Formula  Symmetry  Theory  Mean atomic volume [Å^3/atom]
PoSe4Sr5  I4/m, no. 87  r²SCAN+rVV10  32.2
AuPt5  P4/mmm, no. 123  r2SCAN  15.7